Simulation summary

compound  symmetry  system  method  mean electron mass by G0W0 [mₑ]
BrI₂OTa  C2/m, No. 12  start: r²SCAN, carriers: electrons  G₀W₀@r2SCAN, with spin-orbit coupling where it matters, averaged at 300 K, over all directions  6.08